First-principles data

amorphous InGaZnO4 cooled from the melt at 270 K/ps, Zn atom (bonded to 4 O; 3.42 Å from the defect) at interstitial H (charge +1; as a hydroxyl; nearest metals Zn at 2.3 Å, In at 2.6 Å, Ga at 2.6 Å, Zn at 2.7 Å and In at 3.0 Å)
functional: r2SCAN
remark: such values missed their lab check; a learned potential made the glass
quadrupole coupling C_Q of ⁶⁷Zn: -22.4 MHz
field-gradient asymmetry η: 0.65